First-principles data

At the rSCAN level, Ni3CoFe2O8 (#166) (remark: doubtful) shows an average DOS within approximately ±0.4 eV of the Fermi level of 0.345 states/eV per atom and a spin polarization near the Fermi level of 69.78 %.
According to vdW-DF-cx, copper aluminate spinel (remark: doubtful) has an average DOS within approximately ±0.4 eV of the Fermi level of 0.463 states/eV per atom and a spin polarization near the Fermi level of -67.19 %.
According to GGA-PBEsol, the Ge3C (11-20) surface (#160) (5.4 Å film) has a calculated band gap of 0.00 eV.
According to r²SCAN, ordered Hf0.125Zr0.875N (#12) has an a-axis lattice constant of 11.22 angstrom, a unit cell dimension b of 6.467 angstrom and a lattice parameter c of 5.608 angstrom.